gas-phase conversion of Rh(CH₂CHCH₂)(CO)₂ to Rh(CH₃O)(CO)₂ via protonolysis by CH₃OH with release of CH₃CHCH₂; CCSD(T)//ωB97X-D3(BJ) (remark: the same calculation in ωB97M-V missed its lab check on activation energies; the saddle lies below the separated products; its basis overbinds saddles with such heavy atoms, so the barrier is probably too low); H(TS) − H(separated reactants) at 298 K on the singlet (S = 0) surface: 63.5 kJ mol⁻¹
gas-phase reaction Ti(NEt2)4 + H2O → Ti(NEt2)3(OH) + HNEt2; PBE0-D3(BJ) (remark: not checked against measurements; the barrier from the reactants' complex may be much higher); ΔH^‡ at 298 K for one step, referenced to isolated reactants: 0.2 kJ mol⁻¹; ΔS^‡ of the elementary step at 298 K and 1 bar, vs. separated reactants: -193 J/(mol K)
the gas-phase reaction Ru(EtCp)(dmpd) + Si(OH)4 → Ru(OSi(OH)3)(dmpd) + EtCpH, second reactant: a molecular model of a silanol, in a model with no Si-H; surface modeled: silica; EtCpH: 1-ethylcyclopentadiene, dmpd: 2,4-dimethylpentadienyl; ωB97M-V//ωB97X-D3(BJ) (remark: not checked against measurements; the saddle lies below the separated products; part of the path wasn't followed, so the barrier may be higher); H(TS) − H(separated reactants) at 298 K on the singlet (S = 0) surface: 152.4 kJ mol⁻¹
gas-phase reaction Mg(OiPr)2 → MgH(OiPr) + Me2CO; CCSD(T)//PBE0-D3(BJ) (remark: not checked against measurements; the saddle lies below the separated products); single-step barrier height in enthalpy at 298 K: 125.4 kJ mol⁻¹
abstraction reaction SiH₂Cl₂ + NH₂ → SiHCl₂ + NH₃ in the gas phase; PW6B95-D3(BJ)//ωB97X-D3(BJ) (remark: the same calculation in ωB97M-V missed its lab check on activation energies); H(TS) − H(separated reactants) at 298 K on the doublet (S = 1/2) surface: 5.7 kJ mol⁻¹
AlF₃ + Si₂H₆ → AlHF₂ + SiH₃SiH₂F (gas-phase ligand exchange); ωB97M-V//ωB97X-D3(BJ) (remark: not checked against measurements; the saddle lies below the separated products); H(TS) − H(separated reactants) at 298 K on the singlet (S = 0) surface: 29.5 kJ mol⁻¹
the gas-phase reaction AlCl2(NMe2) → AlHCl2 + MeN=CH2; ωB97M(2)//PBE0-D3(BJ) (remark: not checked against measurements; the saddle lies below the separated products); single-step barrier height in enthalpy at 298 K: 168.8 kJ mol⁻¹
gas-phase abstraction from Zn(C₂H₅)₂ by atomic hydrogen to form Zn(CH₃CH)(C₂H₅) and H₂; r2SCAN-D4//ωB97X-D3(BJ) (remark: the same calculation in ωB97M-V missed its lab check on activation energies); H(TS) − H(separated reactants) at 298 K on the doublet (S = 1/2) surface: -8.9 kJ mol⁻¹
gas-phase reaction SiF2(CH3)2 → SiF2CH2 + CH4; CCSD(T)//PBE0-D3(BJ) (remark: the same calculation in ωB97M-V missed its lab check on main-group barriers); activation enthalpy of an individual reaction step at 298 K: 391.5 kJ mol⁻¹
the gas-phase reaction GeH4 → GeH2 + H2; ωB97M(2)//PBE0-D3(BJ) (remark: the same calculation in ωB97M-V missed its lab check); single-step barrier height in enthalpy at 298 K: 216.4 kJ mol⁻¹
vapor-phase reaction of SiCl(CH₃)₃ with SiH₃N(CH₃)₂ to form Si(CH₃)₃(N(CH₃)₂) and SiH₃Cl; r2SCAN-D4//ωB97X-D3(BJ) (remark: not checked against measurements); H(TS) − H(separated reactants) at 298 K on the singlet (S = 0) surface: 113.9 kJ mol⁻¹
the gas-phase reaction GaH2Me → GaH + CH4; ωB97M-V//PBE0-D3(BJ) in PySCF (remark: not checked against measurements); single-step barrier height in enthalpy at 298 K: 275.5 kJ mol⁻¹
the gas-phase silylation MoI4 + SiH4 → Mo(SiH3)I3 + HI; PW6B95-D3(BJ)//ωB97X-D3(BJ) (remark: not checked against measurements); H(TS) − H(separated reactants) at 298 K on the triplet (S = 1) surface: 122.0 kJ mol⁻¹
gas-phase reaction TiF4 + SiH4 → TiHF3 + SiH3F; ωB97M-V//PBE0-D3(BJ) (remark: not checked against measurements); ΔH^‡ at 298 K for one step, referenced to isolated reactants: 106.8 kJ mol⁻¹; Gibbs free energy of activation at 298 K and 1 bar (one step, relative to separated reactants): 144 kJ mol⁻¹; Gibbs free energy of activation at 500 K and 1 bar (one step, relative to separated reactants): 170 kJ mol⁻¹; Gibbs free energy of activation at 700 K and 1 bar (one step, relative to separated reactants): 197 kJ mol⁻¹
gas-phase reaction SiH3I → SiHI + H2; CCSD(T)//PBE0-D3(BJ) (remark: the same calculation in ωB97M-V missed its lab check on main-group barriers); activation enthalpy of an individual reaction step at 298 K: 249.0 kJ mol⁻¹
the gas-phase silylation TiBr4 + Si2Cl6 → Ti(SiCl3)Br3 + SiBrCl3; r2SCAN-D4//ωB97X-D3(BJ) (remark: not checked against measurements); H(TS) − H(separated reactants) at 298 K on the singlet (S = 0) surface: 230.6 kJ mol⁻¹
gas-phase reaction Ga(NEtMe) → GaH + MeN=CHMe; ωB97M-V//PBE0-D3(BJ) (remark: not checked against measurements; the saddle lies below the separated products); single-step barrier height in enthalpy at 298 K: 135.5 kJ mol⁻¹; Gibbs activation energy of the one-step reaction at 298 K and 1 bar: 134 kJ mol⁻¹; Gibbs activation energy of the one-step reaction at 500 K and 1 bar: 133 kJ mol⁻¹; Gibbs activation energy of the one-step reaction at 700 K and 1 bar: 131 kJ mol⁻¹
gas-phase abstraction Pt(CH3)2(cod) + H → Pt(cyclo[CH2CH2CHCHCH2CHCHCH])(CH3)2 + H2, cod: 1,5-cyclooctadiene; ωB97M-V//ωB97X-D3(BJ) (remark: this method missed its lab check on activation energies); H(TS) − H(separated reactants) at 298 K on the doublet (S = 1/2) surface: 18.2 kJ mol⁻¹
gas-phase reaction Hacac → CH3C(O)CHCCH2 + H2O, Hacac: acetylacetone (enol); RPBE//PBE0-D3(BJ) (remark: the same calculation in ωB97M-V missed its lab check on main-group barriers); activation enthalpy of an individual reaction step at 298 K: 348.5 kJ mol⁻¹
gas-phase reaction HfCpCl3 + cyclo[CH2SiH2CH2SiH2] → Hf(CH2SiH2CH2SiH2(cyclo[CHCHCHCHCH]))Cl3, second reactant: a molecular model of a carbosilane ring of two Si; surface modeled: a low-k organosilicate; PW6B95-D3(BJ)//ωB97X-D3(BJ) (remark: not checked against measurements; another of the model's groups binds in the highest saddle, which may lie too low); H(TS) − H(separated reactants) at 298 K on the singlet (S = 0) surface: 194.5 kJ mol⁻¹
gas-phase reaction Sc(MeCp)3 → Sc(cyclo[C(CH2)CHCHCHCH])(MeCp) + MeCpH, MeCpH: 1-methylcyclopentadiene; CCSD(T)//PBE0-D3(BJ) (remark: the same calculation in ωB97M-V missed its lab check on main-group barriers; the saddle lies below the separated products; a bond opens before this saddle, over an unknown barrier); activation enthalpy of an individual reaction step at 298 K: 173.3 kJ mol⁻¹
gas-phase reaction AlHBr2 → AlBr + HBr; ωB97M-V//PBE0-D3(BJ) (remark: this method missed its lab check on main-group barriers); activation enthalpy of an individual reaction step at 298 K: 271.4 kJ mol⁻¹